{"formula": "Mg3TeSe2", "sg": "Cc", "xc": "r²SCAN+rVV10", "net spin moment [Bohr magnetons per atom]": 0.00}